r²SCAN+rVV10 gives the neutral V_Se defect in ZnSnSeTe [Cm, no. 8] (36-atom host supercell, chemical potentials taken from the elemental phases) a formation energy of 2.12 eV.
DFT (PBEsol) gives Ta2WMo2 [Fmm2] a calculated band gap of 0.00 eV.
DFT (r2SCAN) gives the neutral Cu_i defect in ZnCdMg4Se6 [P2/m, no. 10] (48-atom host supercell) a largest shift of a host atom of 0.505 Å.
SevenNet-0 (machine-learned potential) gives the neutral V_Ba defect in Au2BaSiSe4 [I222, no. 23] (32-atom host supercell, chemical potentials taken from the elemental phases) a formation energy of 4.32 eV.
r²SCAN+SOC predicts that the neutral V_Sc defect (12-fold site) in Al2InSc5 [I4/mcm, no. 140] (32-atom host supercell, chemical potentials taken from the elemental phases) (remark: doubtful: it includes the strain energy of another functional's geometry) has a formation energy of 2.32 eV.
vdW-DF-C09 gives vanadium substituting for Hf (next to 2 S and 4 Se) in a sheet of ordered Hf0.4Zr0.6S1.4Se0.6 (1-in-4 replacement) an electron affinity of 5.78 eV.
hybrid DFT (HSE06) gives a (010) slab of HgCu2SiSSe3 [Cm, no. 8] (4.0 Å slab) a calculated band gap of 2.18 eV.
SevenNet-0 (machine-learned potential) gives a (0001) slab of Sn2In6Mg [P-3m1, no. 164] (9.9 Å slab) a surface energy of 0.31 J/m2.
hybrid DFT (HSE06) gives the neutral V_Sc defect in Al4ScY5 [P4/mmm, no. 123] (40-atom host supercell) a density of states within about 0.4 eV of the Fermi level of 0.496 states/eV per atom.
BLYP predicts that the neutral Sn_Ga defect (4-fold site) in SnGa3Rh4Sr2 [P-4m2, no. 115] (30-atom host supercell) has a density of states within about 0.4 eV of the Fermi level of 0.470 states/eV per atom.
v2-sregTM predicts that the neutral Pt_Al defect (8-fold site) in Al2Ni2PtRu [P4mm, no. 99] (24-atom host supercell) has a density of states within about 0.4 eV of the Fermi level of 0.868 states/eV per atom.
DFT (PBEsol) gives a (100) slab of SrRbSb [P4/nmm, no. 129] (8.4 Å slab) an electron affinity of 2.64 eV.